Simulation summary

Q: What does HSE06 give for a Si dangling bond (backed by two N and one O) with P in place of the Si near the interface of SiO2 on Si3N4 (0.7 Å into the amorphous Si3N4 from interface 2) (remark: one site in one model; the defect moves or rebonds away from this site)?
A: The net spin moment, q = +2 is 0.00 μ_B, the closest-neighbor bond length of the P atom, to O, charge state +2 is 1.494 Å and the net atomic charge on the P atom from IAO population analysis, charge state +2 is 1.82 e.

Task: estimate the HSE06-D3(BJ)//r²SCAN+rVV10 result for tricarbonyl(trimethylenemethane)ruthenium adsorbed on a full inhibitor layer of ethanol (bound by EtOH + OH* → C2H5O* + H2O; 5.4 per nm²), less one molecule per cell, on a-Al₂O₃ with a surface OH coverage of 7.2 per nm² (surface cell area 1.11 nm²) (remark: not checked against measurements; one patch of a glass that a learned potential made; the slab has a lower form).
Answer: E_ads of the molecule (negative = bound) -0.75 eV